[MACE-MPA-0 (machine-learned potential)] CuZn4O5 (space group R3m): shear modulus (Hill average) = 33.06 GPa, Young's modulus (Hill average) = 91.20 GPa, elastic constant C11 = 190.0 GPa, elastic constant C12 = 104.7 GPa, elastic constant C13 = 85.83 GPa, elastic constant C33 = 200.4 GPa